| Crystal | System | Theory | Remark | Result |
|---|---|---|---|---|
| clean Ru(10-10) surface | reaction Hf(NMe2)4 → Hf(NMe2)3* + NMe2* (Hf(NMe2)4 = tetrakis(dimethylamido)hafnium) at a full inhibitor layer of (dimethylamino)trimethylsilane (bound by SiMe3(NMe2) → SiC5H14N* + ½ H2; 2.2 per nm²), lateral cell area 0.92 nm², under 10 Pa of gas | transition-state theory on rev-vdW-DF2//r2SCAN+rVV10 | not checked against measurements; an unconfirmed saddle; crowded by its periodic images; its electronic state is in doubt; r2SCAN+rVV10's magnetism here may be an artefact; the inhibitors move aside, over an unknown barrier; with estimated vibrations | log10 k_fwd (k_fwd in s⁻¹, adsorbed reactant) at 250 °C -13.0 |
| amorphous HfO2 with 6.7 OH per nm² | reaction [C6H6N]* + Hf(OiPr)4 → OiPr* + [C6H6N]Hf(OiPr)3 (Hf(OiPr)4 = tetraisopropoxohafnium) at a full inhibitor layer of aniline (bound by aniline + OH* → C6H6N* + H2O; 4.2 per nm²), 1.19 nm² cell | ωB97M-V//r2SCAN+rVV10 | not checked against measurements; from a constrained structure, not a true saddle; one patch of a glass that a learned potential made | ETS relative to the separated reactants 0.11 eV |
| clean TiN (100) facet | reaction Mo(CO)6 → Mo(CO)5* + CO* at a full inhibitor layer of octylphosphonic acid (bound by OctPO3H2 → PC8H18O3* + ½ H2; 5.0 per nm²), lateral cell area 1.78 nm², under 10 Pa of gas | transition-state theory on r2SCAN+rVV10 | not checked against measurements; a surface atom is drawn up, over an unknown barrier; from a constrained structure, not a true saddle; with estimated vibrations | log10 of the pre-exponential factor for the reaction from the adsorbed state in s⁻¹ at 250 °C 10.6; log10 k_fwd (k_fwd in s⁻¹, adsorbed reactant) at 250 °C -42.3 |
| amorphous Al2O3 surface with an OH density of 7.2 nm⁻² | H2O adsorbed on a full inhibitor layer of acetylacetone (enol) (bound by Hacac + OH* → C5H7O2* + H2O; 3.6 per nm²), lateral cell area 1.11 nm², under 10 Pa of gas | transition-state theory on rev-vdW-DF2//r2SCAN+rVV10 | r2SCAN+rVV10 missed its lab check on layers' densities and losses; one patch of a glass that a learned potential made; the slab has a lower form | base-10 logarithm of the equilibrium fractional coverage of the intact adsorbate at 250 °C, without reactions -4.7 |
| hydroxylated (0001) surface of hexagonal La2O3 with 10.0 OH groups per nm² | reaction Ru(tmm)(CO)3 → Ru(tmm)(CO)2* + CO (Ru(tmm)(CO)3 = tricarbonyl(trimethylenemethane)ruthenium) at a full inhibitor layer of aniline (bound by aniline + OH* → C6H6N* + H2O; 3.3 per nm²), less one molecule per cell,, lateral cell area 1.20 nm², under 10 Pa of gas | transition-state theory on rev-vdW-DF2//r2SCAN+rVV10 | not checked against measurements; the slab has a lower form; the surface has many forms, and lower ones may exist; with estimated vibrations | log10 k_fwd (k_fwd in s⁻¹, adsorbed reactant) at 250 °C -6.4 |
| amorphous TiO2 surface with an OH density of 4.1 nm⁻² | tetrakis(dimethylamido)titanium adsorbed on a full inhibitor layer of acetylacetone (enol) (bound by Hacac + OH* → C5H7O2* + H2O; 2.0 per nm²), less one molecule per cell,, 1.46 nm² periodic slab model | r2SCAN+rVV10 | one patch of a glass that a learned potential made | nearest-neighbour distance from the molecule's H to surface O 2.35 Å; height of the precursor Ti atom above the topmost heavy atom of the undisturbed layer -0.1 Å; total Bader charge of the adsorbed molecule 0.03 e |
| a-SiO2 with 4.1 F/nm² | reaction Mo(PhEt)2 → Mo(PhEt)* + PhEt (Mo(PhEt)2 = bis(ethylbenzene)molybdenum), 1.45 nm² periodic slab model | rev-vdW-DF2//r2SCAN+rVV10 | r2SCAN+rVV10 missed its lab check on barriers; a lower path may exist; a structure isn't fully relaxed; one patch of a glass that a learned potential made; the products lie above the transition state; the slab has a lower form | ETS relative to the separated reactants 1.41 eV |
| hydroxylated monoclinic ZrO2(-111), with 4.5 bridging OH per nm² | reaction O-H* + Ru(EtCp)(dmpd) → O-Ru(dmpd)* + EtCpH (Ru(EtCp)(dmpd) = (2,4-dimethylpentadienyl)(ethylcyclopentadienyl)ruthenium), 1.33 nm² cell, gas at 10 Pa | transition-state theory on ωB97M-V//r2SCAN+rVV10 | r2SCAN+rVV10 missed its lab check on sticking probabilities; crowded by its periodic images | log10 k_fwd (k_fwd in s⁻¹, adsorbed reactant) at 250 °C -7.6 |
| clean Cu(111) surface | reaction HfCp(NMe2)3 → Hf(C5H5)(NMe2)2* + NMe2* (HfCp(NMe2)3 = (cyclopentadienyl)tris(dimethylamido)hafnium) at a full inhibitor layer of thiophene (bound by thiophene → C4H3S* + ½ H2; 4.7 per nm²), lateral cell area 1.48 nm², under 10 Pa of gas | transition-state theory on r2SCAN+rVV10 | not checked against measurements; from a constrained structure, not a true saddle; the final products' energy is unknown; the inhibitors move aside, over an unknown barrier; with estimated vibrations | base-10 logarithm of the per-site net rate in s⁻¹ at 150 °C, assuming no competing reactions -42.8; base-10 logarithm of the per-site net rate in s⁻¹ at 250 °C, assuming no competing reactions -35.6; base-10 logarithm of the per-site net rate in s⁻¹ at 350 °C, assuming no competing reactions -30.8 |
| model of the native oxide film on cobalt, wurtzite CoO(0001) with bridging OH at a surface density of 5.7 nm⁻² | reaction C4H9O3P* + H* → C4H10 + O3P* at a full inhibitor layer of butylphosphonic acid (bound by BuPO3H2 → PC4H10O3* + H*; 2.8 per nm²), 1.40 nm² periodic slab model | r2SCAN+rVV10 | other bonds change too | H–C separation at the saddle point for the bond that forms 1.19 Å; dTS(P–C) of the bond cleaved in the reaction 2.19 Å; dTS(O–H) of the bond cleaved in the reaction 1.66 Å; lower bound for the imaginary normal-mode frequency of the first-order saddle point 314 cm-1; ΔE_ZPE‡ -0.13 eV |
| clean Pt(111) surface | reaction Hf(MeCp)2Me(OMe) → Hf(MeCp)2(OMe)* + Me* (Hf(MeCp)2Me(OMe) = methoxo(methyl)bis(methylcyclopentadienyl)hafnium), 1.07 nm² periodic slab model | RPBE//r2SCAN+rVV10 | r2SCAN+rVV10 missed its lab check on barriers; a higher saddle may lie on the way; an approximate top, which may be no true saddle; its electronic state is in doubt; the saddle may be that of another motion | transition-state energy relative to the adsorbed state 0.90 eV; ETS relative to the separated reactants 0.89 eV |
| a-Si3N4 (4.3 NH2/nm², 4.3 NH/nm²) after the reaction N-H* + WF6 → N-WF5* + HF | reaction WF5* + H2 → WHF4* + HF, 1.16 nm² periodic slab model | HSE06-D3(BJ)//r2SCAN+rVV10 | not checked against measurements; its edge-sharing tetrahedra may be unusually reactive; one patch of a glass that a learned potential made; the precursor's own reaction is doubtful; the slab has a lower form | reaction energy before product desorption, relative to the separated reactants 0.60 eV; ΔE, separated reactants → separated products, annealed surface 0.96 eV; energy cost of desorbing the volatile by-product 0.62 eV |